{"compound": "C54 TiSi2", "space_group": "Fddd", "system": "with a the shortest axis and c the longest", "method": "PBEsol", "remark": "not checked against measurements", "squared Drude plasma energy (along a) [eV²]": 27.9, "squared Drude plasma energy (along b) [eV²]": 27.5, "squared Drude plasma energy (along c) [eV²]": 24.2}
{"compound": "NaTl-type LiZn", "space_group": "Fd-3m", "method": "PBEsol", "remark": "not checked against measurements", "squared Drude plasma energy [eV²]": 62.9}
{"compound": "AuCu3-type YIn₃", "method": "PBEsol", "remark": "not checked against measurements", "squared Drude plasma energy [eV²]": 41.5}
{"compound": "Sm-type lithium metal", "method": "PBEsol", "remark": "not checked against measurements", "squared Drude plasma energy (along a) [eV²]": 41.6, "squared Drude plasma energy (along c) [eV²]": 43.9}
{"compound": "A15 Mo₃Al", "space_group": "No. 223", "method": "PBEsol", "remark": "not checked against measurements", "squared Drude plasma energy [eV²]": 17.2}
{"compound": "C40 niobium disilicide", "method": "r2SCAN", "remark": "not checked against measurements", "squared Drude plasma energy (along a) [eV²]": 9.82, "squared Drude plasma energy (along c) [eV²]": 16.4}
{"compound": "Nb2AlC MAX phase", "space_group": "P63/mmc", "method": "r2SCAN", "remark": "not checked against measurements", "squared Drude plasma energy (along a) [eV²]": 31.0, "squared Drude plasma energy (along c) [eV²]": 6.09}
{"compound": "B2 LuPd", "method": "PBEsol", "remark": "not checked against measurements", "squared Drude plasma energy [eV²]": 48.7}
{"compound": "LaOs2Si2", "space_group": "I4/mmm", "method": "PBEsol", "remark": "not checked against measurements", "squared Drude plasma energy (along a) [eV²]": 13.0, "squared Drude plasma energy (along c) [eV²]": 31.4}
{"compound": "ZrP", "space_group": "Fm-3m", "method": "r2SCAN with spin–orbit coupling", "remark": "not checked against measurements", "squared Drude plasma energy [eV²]": 44.7}
{"compound": "Heusler ScCu₂In", "space_group": "No. 225", "method": "RPBE", "remark": "not checked against measurements", "squared Drude plasma energy [eV²]": 22.8}
{"compound": "epsilon-Cu₃Sn", "space_group": "No. 59", "system": "with the a axis shorter than b", "method": "RPBE", "remark": "not checked against measurements", "squared Drude plasma energy (along a) [eV²]": 52.4, "squared Drude plasma energy (along b) [eV²]": 47.6, "squared Drude plasma energy (along c) [eV²]": 46.4}
{"compound": "θ-CuGa₂", "method": "PBEsol", "remark": "not checked against measurements", "squared Drude plasma energy (along a) [eV²]": 71.3, "squared Drude plasma energy (along c) [eV²]": 45.3}
{"compound": "tetragonal zirconium trialuminide", "system": "D023 structure", "method": "r2SCAN", "remark": "not checked against measurements", "squared Drude plasma energy (along a) [eV²]": 23.5, "squared Drude plasma energy (along c) [eV²]": 12.6}
{"compound": "Ta3AlC2", "space_group": "P63/mmc", "method": "RPBE", "remark": "not checked against measurements", "squared Drude plasma energy (along a) [eV²]": 3.27, "squared Drude plasma energy (along c) [eV²]": 2.22}
{"compound": "Li₂AgAl", "space_group": "No. 216", "method": "PBEsol", "remark": "not checked against measurements", "squared Drude plasma energy [eV²]": 58.6}
{"compound": "LiPt7", "space_group": "Fm-3m", "method": "RPBE", "remark": "not checked against measurements", "squared Drude plasma energy [eV²]": 43.7}
{"compound": "CaZn₂Al₂", "space_group": "No. 139", "method": "PBEsol", "remark": "not checked against measurements", "squared Drude plasma energy (along a) [eV²]": 41.9, "squared Drude plasma energy (along c) [eV²]": 35.3}
{"compound": "Li₂IrIn", "space_group": "No. 216", "method": "r2SCAN", "remark": "not checked against measurements", "squared Drude plasma energy [eV²]": 37.7}
{"compound": "Cu₂As", "space_group": "No. 129", "method": "RPBE", "remark": "not checked against measurements", "squared Drude plasma energy (along a) [eV²]": 40.0, "squared Drude plasma energy (along c) [eV²]": 28.1}
{"compound": "LiIrAl₂", "space_group": "No. 225", "method": "PBEsol", "remark": "not checked against measurements", "squared Drude plasma energy [eV²]": 50.4}
{"compound": "Os₂Al₃", "space_group": "No. 139", "method": "r2SCAN with spin–orbit coupling", "remark": "not checked against measurements", "squared Drude plasma energy (along a) [eV²]": 20.2, "squared Drude plasma energy (along c) [eV²]": 4.95}
{"compound": "ZrNi2Al5", "space_group": "I4/mmm", "method": "RPBE", "remark": "not checked against measurements", "squared Drude plasma energy (along a) [eV²]": 19.9, "squared Drude plasma energy (along c) [eV²]": 7.43}
{"compound": "rock-salt hafnium mononitride", "method": "PBEsol", "remark": "not checked against measurements", "squared Drude plasma energy [eV²]": 86.8}